Computed values

Compound & Space group & Method & Total magnetic moment per atom [μ_B/atom] & expt. \\
\hline
Sr2InTaO6 & C2/m & DFT-r2SCAN & 0.00 & - \\
LiCu$_{3}$VTe$_{4}$ & P-43m & DFT-r2SCAN & 0.11 & - \\
Hf3GeB5 & P-6m2 & DFT-PBE & 0.00 & - \\
RbBiW$_{2}$O$_{8}$ & C2/c & r2SCANh & 0.00 & - \\
KNiH$_{3}$ & P6$_{3}$/mmc & r2SCAN+rVV10 & 0.00 & - \\
pyrochlore Y2Ti2O7 & Fd-3m & r2SCANh & 0.00 & - \\
Ti$_{4}$H$_{5}$ & P-42m & DFT-r2SCAN & 0.00 & - \\
Cs2AgScCl6 & Fm-3m & DFT-PBE & 0.00 & - \\
MgCuGa & P-62m & DFT-r2SCAN & 0.00 & - \\
Cs$_{3}$SrF$_{5}$ & Amm2 & DFT-r2SCAN & 0.00 & - \\
Li$_{5}$CSe$_{2}$ & Immm & DFT-r2SCAN & 0.00 & - \\
Co5Pt & R32 & DFT-r2SCAN & 1.60 & - \\
NbMnH3 & Cmcm & DFT-r2SCAN & 0.00 & - \\
MgMn$_{4}$BeAs$_{4}$ & I-42m & DFT-r2SCAN & 0.00 & - \\
RbBiSb & C2/m & r2SCAN+rVV10 & 0.00 & - \\
Mg$_{4}$Rh$_{7}$As$_{6}$ & Im-3m & DFT-PBE & 0.00 & - \\
TlMnO3 & P-1 & r2SCAN+U & 0.80 & - \\
MnSnI$_{4}$ & C2/m & r2SCAN+rVV10 & 0.00 & - \\
LuSc2Co & C2/m & DFT-PBEsol & 0.00 & - \\
Mg$_{3}$AsP & P-3m1 & DFT-r2SCAN & 0.00 & - \\
FeNi$_{3}$ & P6$_{3}$/mmc & DFT-r2SCAN & 1.31 & Fe0.25Ni0.75 (Pm-3m): saturation moment per atom 1.22 μB (single crystal, 300 K, atomically ordered, volume magnetization) \\
KTlO2 & R-3m & DFT-PBEsol & 0.00 & - \\
Cs$_{2}$HgSn & P-4m2 & DFT-r2SCAN & 0.04 & - \\
NaLi$_{2}$AlF$_{6}$ & Pna2$_{1}$ & DFT-r2SCAN & 0.00 & - \\
Cr(SO$_{4}$)F & C2/c & DFT-PBE & 0.00 & - \\
cubic perovskite cesium trifluorozincate & - & DFT-r2SCAN & 0.00 & - \\
K3NaCu2As2 & Pmm2 & DFT-r2SCAN & 0.00 & - \\
LuNi$_{5}$ & P6/mmm & DFT-r2SCAN & 0.33 & - \\
reidite (zirconium orthosilicate) & - & PBE0 & 0.00 & - \\
TlLaF6 & Pmn21 & DFT-r2SCAN & 0.00 & - \\
Ba$_{2}$ClF$_{3}$ & P4mm & r2SCAN+rVV10 & 0.00 & - \\
YbScAs & P-62m & DFT-r2SCAN & 0.60 & - \\